DFT results

compound; case; functional; remark; result
hydroxylated (101) face of α-cristobalite (SiO2) bearing 4.9 Q³ silanols per nm²; "etch step (*O)2SiF2 + H2O(g) + H2O(g) → (*O)SiF2(OH) + *OH + H2O(g) (H2O breaking the Si-O back bond, with a second H2O as the proton's relay; once the site has reacted with 1 HF), periodic slab with a lateral area of 1.63 nm²"; HSE06-D3(BJ)//r²SCAN+rVV10; "the saddle covers only a later part of the step; the saddle covers only part of the step"; calculated gap of the thin slab with its surface states (at the transition state) 7.60 eV
otherwise H-covered Si(111); reaction CH3* + H* → CH4(g) (recombinative desorption) at two neighbouring top atoms (Si-CH3 and Si-H), 1.15 nm² cell; HSE06-D3(BJ)//r²SCAN+rVV10; its k-points omit Γ, so the gap may be too wide; "calculated gap of the thin slab with its surface states (before the step) 1.68 eV; highest occupied level of the slab (before the step, relative to vacuum) -5.10 eV; lowest unoccupied level of the slab (before the step, relative to vacuum) -3.42 eV; calculated gap of the thin slab with its surface states (at the transition state) 1.66 eV"